Compound; Space group; System; Theory; Remark; Result
monoclinic HZO; Pc; pair made of a Si dopant on a Hf site and a vacant Zr site, polar orthorhombic phase, Hf and Zr in alternate (001) planes, charge -4, C1 symmetry, local vibrational mode: the 3rd highest of 4, mostly of atoms other than the defect's Si; RPBE at r2SCAN's lattice; its lab check passed, but had no case like this; harmonic frequency 815 cm⁻¹
AlN(10-10), with one NH2 on each top Al and one H on each top N; -; "band of the wag of NH2 bonded to Al (mixed with the torsion of NH2 bonded to Al; 5 modes per cell) at the reacting site before the step N-H* + HfCl4 → N-HfCl3* + HCl, 0.9 nm² cell"; r2SCAN+rVV10; less sure, as it couples to atoms that were held; "harmonic band position averaged over modes with intensities as weights 621 cm⁻¹; harmonic frequency with H replaced by D 458 cm⁻¹"
silicon; -; H in an interstitial position, charge -1, C3v symmetry, local vibrational mode: the 2nd highest of 2, a bend or wag of H across its bond to Si, 2-fold degenerate; RPBE at r2SCAN's lattice; may depend on the cell's size and k-points; harmonic frequency 726 cm⁻¹
amorphous SiO2 with 4.1 OH/nm²; -; "band of the rock of CH3 bonded to Si (mixed with the antisymmetric Si-C stretch of CH3 bonded to Si; the 3rd highest in wavenumber of 3 such; 3 modes per cell) at the reacting site after the step O-H* + SiMe3(OEt) → O-SiMe3* + EtOH, 1.5 nm² surface cell"; r2SCAN+rVV10; "such values missed their lab check in r2SCAN+rVV10; one small patch, and a learned potential made the glass; the product may have lower forms"; "harmonic band position averaged over modes with intensities as weights 695 cm⁻¹; harmonic frequency with H replaced by D 556 cm⁻¹"
monoclinic hafnium dioxide; P2_1/c; pair made of the O self-interstitial and the O self-interstitial, charge +1, at a 3-fold site of O, C1 symmetry, local vibrational mode: the 2nd highest of 2; HSE06 at r2SCAN's lattice; its lab check passed, but had no case like this; harmonic frequency 1000 cm⁻¹
β-phase Si3N4 (0001) surface with areal densities of 6.0 NH2/nm² and 6.0 NH/nm²; -; band of the free N-H stretch of weakly hydrogen-bonded NH2 bonded to Hf and Si (one mode per cell) at the reacting site before the step N-HfCl3* + NH3 → N-HfCl2(NH2)* + HCl (earlier: HfCl4 binds at N-H and loses Cl as HCl), 1.5 nm² surface cell; PBEsol; such values missed their lab check in r2SCAN+rVV10; harmonic vibrational frequency 3369 cm⁻¹
otherwise H-covered Ge(110); -; band of the umbrella of CH3 bonded to Si (one mode per cell) at the reacting site after the step SiH3CH3(g) → SiH2CH3* + H* (at two bonded surface atoms (bare Ge and bare Ge)), 1.4 nm² cell; rev-vdW-DF2; the product may have lower forms; harmonic vibrational frequency 1234 cm⁻¹
clean Co(0001); -; "band of the in-plane vibration of H bonded to three Co (the higher in wavenumber of 2 such; one mode per cell) at the reacting site after the step EtSH → SEt* + H* (EtSH dissociates at a bond to H), 0.8 nm² surface cell"; PBEsol; "such values missed their lab check in r2SCAN+rVV10; the product may have lower forms"; harmonic vibrational frequency 931 cm⁻¹
4H-silicon carbide; P6_3mc; pair made of a C-on-Si antisite and O in an interstitial position, 4H polytype, charge 0, C1 symmetry, local vibrational mode: the 3rd highest of 6, mostly of atoms other than the defect's O and C, in a phonon gap; HSE06 at r2SCAN's lattice; its lab check passed, but had no case like this; harmonic frequency 712 cm⁻¹
hydroxylated α-Al2O3(0001), with 15.3 bridging OH per nm²; -; "band of the antisymmetric deformation of CH3 bonded to N (mixed with the antisymmetric deformation of CH3 bonded to Si; 4 modes per cell) at the reacting site after the step O-H* + SiMe2(NMe2)2 → O-SiMe2(NMe2)* + HNMe2, 1.4 nm² cell"; rev-vdW-DF2; "such values missed their lab check in r2SCAN+rVV10; the product may have lower forms"; harmonic band position averaged over modes with intensities as weights 1449 cm⁻¹
gaseous SiFI2⁺; -; singlet, cation of: fluorodiiodosilyl radical; ωB97X-D3(BJ); -; "harmonic wave number ν̃ of vibration 1 of 6 in order of increasing energy 94 cm⁻¹; harmonic wave number ν̃ of vibration 2 of 6 in order of increasing energy 207 cm⁻¹; harmonic wave number ν̃ of vibration 3 of 6 in order of increasing energy 221 cm⁻¹; harmonic wave number ν̃ of vibration 4 of 6 in order of increasing energy 300 cm⁻¹; harmonic wave number ν̃ of vibration 5 of 6 in order of increasing energy 583 cm⁻¹; harmonic wave number ν̃ of vibration 6 of 6 in order of increasing energy 1011 cm⁻¹"
gaseous TaOF; -; name: fluorooxotantalum; ωB97X-D3(BJ); -; "harmonic wave number ν̃ of vibration 1 of 3 in order of increasing energy 214 cm⁻¹; harmonic wave number ν̃ of vibration 2 of 3 in order of increasing energy 681 cm⁻¹; harmonic wave number ν̃ of vibration 3 of 3 in order of increasing energy 1056 cm⁻¹"
clean Si0.25Ge0.75(001)-2×1; -; band of the umbrella of SiH3 bonded to Si (one mode per cell) at the reacting site after the step Si2H6(g) → Si2H5* + H* (at the two atoms of one dimer (bare Si and bare Si)), 2.5 nm² surface cell; rev-vdW-DF2; the product may have lower forms; harmonic vibrational frequency 804 cm⁻¹
gallium(III) nitride; -; N-on-Ga antisite, charge 0, C3v symmetry, local vibrational mode: the 2nd highest of 4 found about its light atoms, degenerate, in a phonon gap; PBEsol at r2SCAN's lattice; "its lab check passed, but had no case like this; the structure may be metastable in r2SCAN; further local modes may be missing; may depend on the cell's size and k-points"; harmonic frequency 443 cm⁻¹
bare Cu(111); -; "band of the rock of CH3 bonded to C (mixed with the C-C stretch of CH3 bonded to C; one mode per cell) at the reacting site after the step EtSH → SEt* + H* (EtSH dissociates at a bond to H), 0.9 nm² cell"; PBEsol; "such values missed their lab check in r2SCAN+rVV10; the product may have lower forms"; harmonic vibrational frequency 941 cm⁻¹
clean Ru(0001); -; "loss peak (mostly the C-H stretch of CH3 bonded to Ru and Si; the lower in wavenumber of 2 such) in the infrared difference spectrum (after less before, reacting groups only, field normal to the surface, 20 cm-1 line width) of the step Cl* + SiMe3* → SiMe3Cl (earlier: SiMe3Cl dissociates at its bond to Cl), 1.0 nm² surface cell"; r2SCAN+rVV10; "such values missed their lab check in r2SCAN+rVV10; the product may have lower forms"; harmonic vibrational frequency 2652 cm⁻¹
2H-tungsten diselenide; P6_3/mmc; pair made of a N dopant on a Se site and a Nb dopant on a W site, 2H polytype, at the measured lattice, charge 0, Cs symmetry, local vibrational mode: the 3rd highest of 3; r2SCAN; -; "harmonic frequency 560 cm⁻¹; harmonic frequency ω with nitrogen-15 substituted for the defect's nitrogen-14 atom 542 cm⁻¹"
gaseous Si(OH); -; name: hydroxosilicon; ωB97X-D3(BJ); -; "harmonic wave number ν̃ of vibration 1 of 3 in order of increasing energy 768 cm⁻¹; harmonic wave number ν̃ of vibration 2 of 3 in order of increasing energy 887 cm⁻¹; harmonic wave number ν̃ of vibration 3 of 3 in order of increasing energy 3866 cm⁻¹"
monoclinic zirconium oxide; -; pair made of a Si dopant on a Zr site and H in an interstitial position, charge +1, C1 symmetry, local vibrational mode: the 4th highest of 6, mainly a stretch of O-Si; r2SCAN; its lab check passed, but had no case like this; "harmonic frequency 882 cm⁻¹; ω_harm (defect ²⁸Si → ³⁰Si) 877 cm⁻¹; ¹⁸O-labelled mode wavenumber in the harmonic approximation (label replacing one ¹⁶O at 1.64 Å from the Si of the defect) 851 cm⁻¹"